Calculated properties

Q: What does HSE06@PBE give for HfO2 [P42/nmc] (+3% shear strain between [100] and [001])?
A: The theoretical energy gap is 6.51 eV.
In experiments on unstrained HfO2 (amorphous), the band gap is 5.7 eV (electron energy loss spectroscopy).